First-principles data

Crystal & Symmetry & System & Theory & Shortest Al–O bond length at the defect [Å] & ⟨d(F–Sc)⟩ over 2 Sc neighbors of the defect F [Å] \\
\hline
cubic scandium sesquioxide & Ia$\bar{3}$ & nearest-neighbor F$_\text{O}$–Al$_\text{Sc}$ pair, charge state +1, C1 symmetry & RPBE at r2SCAN's lattice & 1.871 & 2.220 \\